Ca2Co3Ag in R-3m / DFT (r2SCAN) / average DOS within approximately ±0.2 eV of the Fermi level 0.577 states/eV per atom / spin polarization P close to the Fermi level -51.09 % / largest local magnetic moment (spin contribution) 1.678 μ_B
tetragonal Nb2Ag in I4/mcm, No. 140 / DFT (r2SCAN) (remark: doubtful: the average over energy may be far from the value at the Fermi level itself, and can even change the other way) / average DOS within approximately ±0.2 eV of the Fermi level 1.101 states/eV per atom
orthorhombic Cs2HgI in Cmcm, No. 63, fixed Cs2HgBr cell / r2SCAN+SOC / average DOS within approximately ±0.2 eV of the Fermi level 0.451 states/eV per atom
WC-type OsB / DFT (r2SCAN) / average DOS within approximately ±0.2 eV of the Fermi level 0.239 states/eV per atom / average band velocity magnitude at E_F 7.981 10⁵ m/s / G_Hill 231.3 GPa / modulus of elasticity (Hill average) 576.6 GPa / second-order elastic constant C11 667.8 GPa / second-order elastic constant C12 215.1 GPa